Simulation summary

DD-PBE0 on HSE06 geometries predicts that a nearest-neighbor F$_{O}$–Si$_{Ge}$ pair in α-quartz germania (charge 0, spin 1/2, about C1 symmetry) (remark: this charge is never the stable one) has a summed spin population Σρ(F) of 0.09 electrons, a summed spin population Σρ(Ge) of 0.53 electrons, a summed spin population Σρ(O) of 0.38 electrons and a summed spin population Σρ(Si) of 0.00 electrons.